Simulation summary

formula & space group & case & theory & remark & bulk modulus [GPa] \\
\hline
CuTaVO6 & P-1 & P-1 order with 67% unlike pairs & PET-OMat-S (machine-learned potential) & not the ground state & 93 \\
Cu2CdSiSe4 & I-42m & - & PET-MAD-S 1.6+D3(BJ) (machine-learned potential) & - & 67 \\
V5ReFe4 & P4/mmm & - & rVV10 & - & 216 \\
NbFeIr2 & P4/mmm & - & HSE06 hybrid DFT & doubtful & 266 \\
IrPd5Ni6 & Pmm2 & - & MACE-MPA-0 (machine-learned potential) & - & 182 \\
Fe7Co & I4/mmm & - & GGA-PBEsol & - & 205 \\
Co4Ni3 & Cm & - & PET-OMat-S (machine-learned potential) & - & 178 \\
AuSn4P2 & C2/m & - & SevenNet-0 (machine-learned potential) & - & 53 \\
TiSi3C4 & Amm2 & - & r2SCAN meta-GGA & - & 206 \\
Ag3Ga2BiSe6 & C2/m & - & PET-OMAD-S (machine-learned potential) & - & 68 \\
Ta4Mo3Ir & Pmmm & - & PET-MAD-S 1.6 (machine-learned potential) & - & 197 \\
Co3CuAl6 & P3m1 & - & MACE-MPA-0 (machine-learned potential) & - & 134 \\
Sb2S2Se & R-3m & - & r2SCAN+D3(BJ) & - & 37 \\
CdMg7S6Se2 & P3m1 & - & r2SCAN meta-GGA & - & 58 \\
KAgGe2H6 & Pm & - & GGA-PBEsol & - & 9 \\
ScGa2AlN4 & I-4 & - & GGA-PBEsol & - & 177 \\